At the harmonic transition-state theory on rev-vdW-DF2 level, the surface reaction TaNBr₃(a) → TaNBr₂(a) + Br(a) on the N termination of ε-TaN(10-11) (remark: this method missed its lab check on barriers; no saddle was found on the path) shows a log₁₀ of the forward rate constant kf (s⁻¹) at 200 °C of 13.0, a log₁₀ of the forward rate constant kf (s⁻¹) at 300 °C of 13.1, a log₁₀ of the forward rate constant kf (s⁻¹) at 400 °C of 13.1 and a log₁₀(k_−1/s⁻¹), reverse step, per site with θ = 1 for each reacting adsorbate, T = 300 °C of 7.2.